Calculated properties

r²SCAN on HSE06 geometries gives the N-Ti pair (N_C–Ti_Si) in 4H-SiC (4H polytype, charge 0, spin 1/2, on the hexagonal site of C and the quasi-cubic site of Si, about Cs symmetry, nucleus: Si with 4 C at 1.85 to 1.91 Å, 3.22 Å from the atom with the most spin, mean of 2 alike) a net spin on the atom (in its Voronoi cell) of 0.007 electrons. rev-vdW-DF2 gives an ordered monolayer of the carboxylic acid C13H23F3O2 (R-COOH → RCOO* + H*, R = 12,12,12-trifluorododecyl, H* on a surface anion) on bare rutile SnO2(110) (2.33 molecules per nm², 1 per cell) (remark: this kind of calculation missed its lab check; sensitive to the slab's thickness) a monolayer thickness (from the uncoated surface's top atom to the molecules', not counting H) of 9.6 Å. PBEsol gives the band of the symmetric N-H stretch of hydrogen-bonded NH2 bonded to Hf and Si (one mode per cell) at the reacting site before the step N-HfCl3* + N2H4 → N-HfCl2(NHNH2)* + HCl (earlier: HfCl4 binds at N-H and loses Cl as HCl) on β-Si3N4(0001) surface terminated with 6.0 NH2 and 6.0 NH per nm² (1.5 nm² per periodic cell) a mean length of the stretching bonds of 1.033 Å. ωB97M-V//r²SCAN+rVV10 predicts that the reaction Ti(tfac)* + Htfac(g) → Ti(tfac)2* + H* (on O) (tfac = trifluoroacetylacetonate) at a top Ti atom (originally bonded to 5 O) on pristine (101) facet of anatase TiO2 (1.55 nm² slab cell) (remark: not checked against measurements; a state may be metastable; the last uptake includes an O atom's return to its site) has a reaction energy of the ligand's uptake of -1.08 eV. HSE06-D3(BJ) on r²SCAN+rVV10 geometries gives one N2 molecule on free-standing graphene with a hexavacancy formed by removing one six-membered ring (remark: r2SCAN+rVV10 missed its lab check on the few such cases measured; one such state, which may not be the lowest) an energy relative to the free gas (chemisorbed) of -3.52 eV. r²SCAN+rVV10 gives initially unpassivated ZrN(100) with oxygen adsorbed to an areal density of 14.3 atoms/nm² (0.84 nm² slab cell) (remark: a rebuilt layer, which a real surface needn't reach; the slab may be too thin) a number of broken back bonds in the cell of 39. HSE06 + transition-state theory with a kT/h prefactor gives a near-interface Si dangling bond with two Si and one Ge back-bonds at SiO2 on Si-strained Si0.75Ge0.25(110) (0.8 Å into the Si0.75Ge0.25 from interface 2, total charge 0, reaction: Si• + H2O → Si-OH + H) (remark: one path at one site in one model; the bonds that change differ from those named; the released atom ends up bonded, not free; an end point may not be fully relaxed; not checked against measurements) a log10 of the zero-point-corrected reverse rate per second (at 125 °C) of 8.5 and a log10 of the zero-point-corrected reverse rate per second (at 400 °C) of 10.5. r2SCAN predicts that Cr replacing Ge in tetragonal GeO2 (spin state with total moment 2 μB for defect charge 0 and 3 μB for defect charge -1) (remark: this method missed its lab check) has a transition level above valence band (0/-1) of 1.12 eV and a transition level below conduction band (0/-1) of 1.38 eV. HSE06 predicts that vanadium replacing Al in alpha-Al2O3 (charge 0, spin 1, about C3 symmetry, nucleus: Al with 6 O at 1.84 to 1.98 Å, 3.24 Å from the atom with the most spin, mean of 3 alike) (remark: the isotropic part lacks core polarization) has a principal ²⁷Al hyperfine value (smallest in size) of 4.19 MHz, a principal ²⁷Al hyperfine value (middle in size) of 4.35 MHz and a principal ²⁷Al hyperfine value (largest in size) of 6.51 MHz. RPBE//rev-vdW-DF2 gives *CH2C(C)CH2 → *CH2CC + *CH2 on the Al-terminated (100) facet of NiAl an activation barrier from the adsorbed reactant of 1.83 eV. HSE06 on r²SCAN geometries predicts that a Zn atom (with a share of the trapped electrons; neighbours O at 1.90, 2.03 and 2.15 Å; nearest metal Ga at 2.41 Å; 1.73 Å from the defect) at an O vacancy (charge 0; the missing O was bonded to 2 In, 1 Ga and 1 Zn; nearest metals Zn at 1.7 Å, Ga at 2.0 Å, In at 2.4 Å, In at 2.6 Å and Ga at 3.2 Å) in In-Ga-Zn oxide (amorphous, 4:1:1 metal atomic ratio) (remark: such values missed their lab check; a learned potential made the glass) has a quadrupole coupling C_Q of ⁶⁷Zn of 28.3 MHz and a field-gradient asymmetry η of 0.49. RPBE at r²SCAN's lattice gives the Sc-N pair (Sc_Al–N_i) in wurtzite AlN (q = +2, point group C1, approximately Cs) a bond length N-N (at the defect) of 1.204 Å. r²SCAN + one-dimensional multiphonon theory with HSE06 coupling predicts that Ti replacing Ga in 3C-GaP (spin state with total moment 1 μB for defect charge 0 and 2 μB for defect charge -1) (remark: other routes probably dominate; such values missed their lab check badly, and real capture can be far faster) has a direct multiphonon capture cross-section at 300 K (electron capture at charge 0) of 7.7e-22 cm². PBE0-D3(BJ) on r²SCAN+rVV10 geometries predicts that the reaction Si-O + H2O → Si-OH + H-O of one molecule with one Si-O bond in amorphous-phase TiSi2O6 (for one 1.66 Å Si–O bond chosen for a low-energy transition state, attacked Si bonded to 4 O, leaving O bonded to 1 Si and 1 Ti with a bond angle of 142°) (remark: not checked against measurements; a learned potential made the glass; other bonds change too; the search is unsure in glasses with a metal; counted from a lower form of the glass) has an energy of the molecule beside the bond before it reacts (relative to the free gas and the empty glass) of -0.39 eV. PBEsol at r²SCAN's lattice gives F on O's site next to interstitial H in cubic Sc2O3 (space group Ia-3) (charge 0, C1 symmetry, local vibrational mode: the highest of 3) a harmonic wavenumber (80-site cell, one k-point) of 1354 cm-1. r²SCAN+rVV10 gives the reaction AlMe3 → AlMe2* + Me* (dissociative adsorption) on clean (110) surface of Cu (in-plane supercell area 1.08 nm²) a zero-point correction to the activation barrier (from the adsorbed state) of -0.01 eV, a zero-point correction to the transition-state energy (relative to the separated reactants) of 0.01 eV, a zero-point correction to the adsorption energy before reaction of 0.02 eV and a zero-point correction to the reaction energy (from the separated reactants to the product) of 0.00 eV. binary-encounter-Bethe (BEB) theory on Hartree-Fock orbitals with an ωB97M-V threshold predicts that gaseous ScCl3(NMe3) (name: trichloro(trimethylamine)scandium) (remark: not checked against measurements) has a peak total electron-impact ionization cross section of 21.8 Å² and an electron energy at the peak of the ionization cross section of 75 eV. rev-vdW-DF2 predicts that Rh(CH2CHCH2)3 on CH2CHCH2/Rh(211) at a precoverage of 2.2 CH2CHCH2/nm² (slab cell with a surface area of 1.78 nm²) (remark: this method missed its lab check on clean surfaces; an adsorbed state may be short-lived; it may split as it lands) has a change in adsorption energy from the clean surface (positive if weaker) of 2.14 eV. HSE06 ΔSCF gives a Si atom (bonded to 1 H at 1.46 Å and 3 O at 1.63 Å; bonded to the added H; 2.1 Å into the amorphous SiO2 from the Si0.75Ge0.25/SiO2 interface at the channel's lower face) at interstitial H (charge -1; 2.0 Å into the amorphous SiO2 from the Si0.75Ge0.25/SiO2 interface at the channel's lower face) in a stack of HfO2/SiO2/strained-Si0.75Ge0.25(001) stack (Si in-plane lattice parameter) (remark: atoms' shifts narrowly missed their lab check; one small model of the interface; the alloy is an ordered stand-in; atoms move off their sites; the frozen core made Si's shifts 12% too large in test molecules) a core-level Si 2p binding-energy shift (relative to the same atom without the defect) of -1.51 eV. r2SCAN gives Zr on Ga's site next to interstitial H in β-Ga2O3 (space group C2/m) (charge 0, on the Ga site with 6 O at 1.94 to 2.07 Å) a Bader charge of O (mean over 2 atoms 5.4 Å from the defect's centre) of -1.31 e. DD-r²SCAN gives the In-vacancy pair (In_Zn–V_O) in wurtzite ZnO (space group P63mc) (N↑ − N↓ equivalent to 0 μB at q = +3 and 1 μB at q = +2, higher-lying local minimum at q = +2) (remark: one charge is never the lowest (negative U); the pair isn't bound at some charges; one vibration describes it poorly; such values missed their lab check) a Huang Rhys factor (charge +3, from the geometry of charge +2) of 71, an effective phonon energy (charge +3, along the +3/+2 configuration coordinate) of 19 meV and an effective phonon energy (charge +2, along the +3/+2 configuration coordinate) of 14 meV. r2SCAN predicts that interstitially incorporated P in amorphous TiB2 (inserted into the largest voids, then relaxed, average over sites) (remark: not checked against measurements; a learned potential made the glass; the glass settled further at some sites; an estimate, as the glass settled further at some sites) has a solution energy (against bulk P) of -0.13 eV. PBEsol gives a rutile cell of 16 TiO2 formula units with substitution of 1 P for Ti and 1 N for O (energetically most favorable arrangement found, stress-free monoclinic cell (Cm), referred to ideal rutile axes with a ≤ b) (remark: the same calculation in r2SCAN+rVV10 missed its lab check; the rutile cell is partly reconstructed; the rutile cell can't hold a distortion that may lower it; the cell is polar, so this may be a frozen ferroelectric's response; undoped rutile TiO2 comes out much too soft) a soft-mode frequency along a of 89 cm-1, a soft-mode frequency along b of 89 cm-1, a soft-mode frequency along c of 73 cm-1, a soft-mode share of the ionic permittivity along a of 0.12, a soft-mode share of the ionic permittivity along b of 0.10 and a soft-mode share of the ionic permittivity along c of 0.34. HSE06 on r²SCAN+rVV10 geometries gives polar orthorhombic (Pca21) HfO2 with N on 3.12% of the anion sites and compensating vacancies on 1.56% of the O sites ((001) film at 0% biaxial strain, Hf32O61N2 cell, uniform polarization reversal with the polar and spacer layers swapping roles) (remark: not checked against measurements) a switching barrier of 69.4 meV per formula unit.